Calculated properties

When the etch step *RhCl2 + *Cl → RhCl3(g) (the Rh is an adatom, and takes Cl from the terrace) on Rh(111) whose terrace holds 4.0 Cl atoms per nm² (0.99 nm² surface cell) is calculated with r2SCAN+rVV10 (remark: its electronic state is in doubt; r2SCAN+rVV10's magnetism here may be an artefact), the zero-point correction to the activation barrier is -0.01 eV.
When MoO2Cl2 adsorbed on a full inhibitor layer of 1,3-dimethylimidazol-2-ylidene (bound by IMe → C5H7N2* + ½ H2; 2.6 per nm²) on clean Mo(110) (1.54 nm² supercell) is calculated with transition-state theory on rev-vdW-DF2//r2SCAN+rVV10 (remark: not checked against measurements; the inhibitors move aside, over an unknown barrier; with estimated vibrations), the Arrhenius activation energy of molecular desorption (400 °C) is 1.34 eV, the log10 of the rate constant of molecular desorption in s⁻¹ (250 °C) is 5.2, the log10 of the rate constant of molecular desorption in s⁻¹ (400 °C) is 8.1 and the log10 of the rate constant of molecular desorption in s⁻¹ (550 °C) is 9.9.
We ran r2SCAN+rVV10 on octafluorocyclobutane adsorbed on bare MgO(100) (undissociated, 0.71 molecules/nm²) and found that its deformation energy of the surface is 0.00 eV, its deformation energy of the adsorbate is 0.02 eV, its interaction energy of the deformed adsorbate and surface is -0.59 eV and its nonlocal dispersion term of the adsorption energy is -0.31 eV.
When gaseous OsH4⁺ (doublet, cation of: osmium tetrahydride) is calculated with r2SCAN-D4//ωB97X-D3(BJ), the electronic energy of the quartet relative to the doublet is 0.38 eV.
When CCHCHCC adsorbed on Al/Co-terminated CoAl(110) is calculated with rev-vdW-DF2 (remark: this method missed its lab check), the formation energy (against CH4(g) and H2(g)) is 5.80 eV.
We ran r2SCAN-D4//ωB97X-D3(BJ) on the gas-phase reaction e + HfHCl2 → HfHCl + Cl⁺ + 2e (remark: not checked against measurements) and found that its thermochemical threshold energy at 0 K is 18.57 eV.
When a surface Ge atom (bonded to H and 3 Ge; 1.6 Å below the surface's top heavy atom; one of 4 alike) of Ge(100)-(2×1), with one OH and one H on each dimer, and every OH on the same side of the row is calculated with r2SCAN on r2SCAN+rVV10 geometries, the Bader charge of Ge (ground state) is 0.29 e and the Bader charge of Ge (with the core hole, counting its charge) is -0.01 e.
When the B20 CoSi(001) / 4 atomic planes of bcc Ta(110) / B20 CoSi(001) junction (listed from the bottom up, matched at 5:12:5 surface cells, strained by up to 3.2%, each crystal's close-packed rows turned from the last one's by 8° then 8°) is calculated with LDA + Landauer transport (remark: the same calculation in r2SCAN missed its lab check on sharp joins of pure metals; an idealized interface; sensitive to the cell, as the crystal has few channels; its magnetic state is unsure), the specific resistance of one spin channel alone (spin up) is 75.5 fΩ m² and the specific resistance of one spin channel alone (spin down) is 75.5 fΩ m².